Computed values

| formula | system | theory | remark | length of the hop over the barrier [Å] | largest net move of an atom of the glass in the hop over the barrier [Å] | barrier of that single hop from its shallower side (at coarser settings) [eV] | barrier of that single hop from its deeper side (at coarser settings) [eV] |
|---|---|---|---|---|---|---|---|
| amorphous Na2Si2O5 | one Ar atom, at one cell's bottleneck, in a ring of 2 Na, 5 Si and 7 O atoms, centred 1.3 Å from the nearest atom of the undisturbed glass, closest contact Ar to O 2.60 Å | r2SCAN+rVV10 | a learned potential made the glass; bonds of the glass change | 7.1 | 1.1 | 1.28 | 1.29 |
| LaAlO3 in non-crystalline form | one He atom, at one cell's bottleneck, in a ring of 2 Al, 2 La and 4 O atoms, centred 1.2 Å from the nearest atom of the undisturbed glass, closest contact He to O 2.18 Å | r2SCAN+rVV10 | a learned potential made the glass; bonds of the glass change | 4.4 | 0.2 | 0.59 | 0.99 |
| GeS2 in non-crystalline form | one NH3 molecule, at one cell's bottleneck, centred 2.67 Å from the nearest atom of the undisturbed glass, closest contact H to S 2.60 Å | r2SCAN+rVV10 | a learned potential made the glass; one of the path's saddles is unconfirmed, so the barrier may be too low; a lower path may be missing | 3.7 | 0.5 | 0.35 | 0.42 |